DFT results

crystal	symmetry	theory	result
tetragonal FeIr2Zn	P4/mmm, #123	r2SCAN	closest Fe–Ir contact distance 2.58 angstrom; closest Ir–Zn contact distance 2.61 angstrom
YAgAuZn	F-43m	r2SCAN	closest Ag–Zn contact distance 2.93 angstrom; closest Y–Ag contact distance 2.93 angstrom; closest Y–Au contact distance 2.93 angstrom
rhombohedral La6CoZnIn2	R-3, #148	r2SCAN	closest Co–In contact distance 2.72 angstrom; closest La–Co contact distance 3.02 angstrom; closest La–Zn contact distance 3.15 angstrom
Ti2BiAs	P63/mmc	r2SCAN	closest Ti–As contact distance 2.54 angstrom; closest Ti–Bi contact distance 2.90 angstrom
CaFe4(PO4)4	P1	r2SCAN+U	closest P–O contact distance 1.51 angstrom; closest Fe–O contact distance 1.85 angstrom; closest Ca–O contact distance 2.30 angstrom
tetragonal W2Rh9Pt	P4/mmm, #123	r2SCAN	closest W–Rh contact distance 2.62 angstrom; first-neighbor distance r(Rh–Rh) 2.68 angstrom; closest Rh–Pt contact distance 2.72 angstrom
V(CO3)2	I-42d	r2SCAN+U	closest C–O contact distance 1.27 angstrom; closest V–O contact distance 1.86 angstrom
TaCoCuAl	F-43m	r2SCAN	closest Co–Al contact distance 2.58 angstrom; closest Ta–Co contact distance 2.58 angstrom; closest Ta–Cu contact distance 2.58 angstrom
orthorhombic niobium dioxyfluoride	Ima2, #46	r2SCAN	closest Nb–O contact distance 1.82 angstrom; closest Nb–F contact distance 2.11 angstrom
tetragonal V2NiRh	P4/mmm, #123	r2SCAN	closest Ni–Rh contact distance 2.60 angstrom; first-neighbor distance r(V–V) 2.60 angstrom
cubic Pd2CuIn	Fm-3m, #225	r2SCAN	closest Pd–Cu contact distance 2.71 angstrom; closest Pd–In contact distance 2.71 angstrom
NaCoCrSe3	P21/m	r2SCAN	closest Co–Se contact distance 2.36 angstrom; closest Cr–Se contact distance 2.54 angstrom; closest Na–Se contact distance 2.98 angstrom